Computed values

As1 Ni11 Si4 (P4/mmm, no. 123), middle dopant–dopant configuration
functional: GFN1-xTB (tight binding)
binding energy E_b of the defect pair (negative for attraction): -0.040 eV

Pt2 Se3 Ta1 Te3 (Cm, no. 8)
functional: DFT-PBEsol
atomic volume: 24.4 Å^3/atom

C5 Si3 Ti2 (Imm2, no. 44), neutral C vacancy (next to 4 Si), supercell size: 50 atoms, reference: pure elements
functional: DFT (LDA)
remark: doubtful: it includes the strain energy of another functional's geometry
E_f: 2.10 eV

B2 Nb1 V1 (I4_1md, no. 109)
functional: DFT (r2SCAN)
density of states within about 0.4 eV of the Fermi energy: 0.312 states/eV per atom
ΔH_mix relative to VB (I41/amd) and NbB (I41/amd): 51.91 meV/atom

Co5 Ni1(10-10) surface (P-62m, no. 189), 3.7 Å thick
functional: r²SCAN+rVV10
density of states within about 0.2 eV of the Fermi energy: 0.743 states/eV per atom
DOS spin polarization near E_F: -65.65 %
largest on-site spin moment: 2.131 μ_B

MnNi2 (I41/amd), (001) surface, 5.4 Å film
functional: DFT (r2SCAN)
density of states within about 0.2 eV of the Fermi energy: 0.877 states/eV per atom
largest on-site spin moment: 3.926 μ_B

C1 In2 Ni6(111) surface (Fm-3m, no. 225), 13.0 Å thick
functional: r²SCAN+rVV10
E_surf: 1.73 J/m2

Ir1 O3 Sr1 (P6_3mc, no. 186)
functional: DFT-PBEsol
density of states within about 0.4 eV of the Fermi energy: 0.432 states/eV per atom

Al1 Ga3 Se4 (P6_3mc, no. 186), neutral Se vacancy (site 4 of 4), supercell size: 48 atoms, reference: pure elements
functional: mBEEF
remark: doubtful: it includes the strain energy of another functional's geometry
E_f: 2.88 eV

Gd2Ti2O7 (Fd-3m), Hf substituting for Ti, 1 in 8
functional: hybrid DFT (HSE06)
total spin moment per cell: 56 μ_B
largest on-site spin moment: 6.914 μ_B

Hf1 N2 Zn1(11-20) surface (R-3m, no. 166), 13.2 Å thick
functional: HSE03
calculated E_g (direct): 2.232 eV

fergusonite YNbO4 (C2/c), C substituting for O (4-fold site), 1 in 16
functional: DFT (LDA)
total spin moment per cell: 2 μ_B
largest on-site spin moment: 0.675 μ_B